Computed values

| Compound | Symmetry | Method | Y4Sb3Bi–Y4P3Bi mixing energy (Pm-3m endmembers as reference) [meV per atom] |
|---|---|---|---|
| Y4Sb2PBi | #123 | GGA-PBEsol | 45.35 |